Calculated properties

## ZnCr2O4 (I41/amd)
TASK results
net spin moment: 0.00 μ_B/atom